Ge3Ni2O8 (space group C2/m) by r2SCAN => magnetic moment per atom 0.31 μB per atom
BiLaNa2S4 (space group P2/m) by optB88-vdW => E_form -1.55 eV atom⁻¹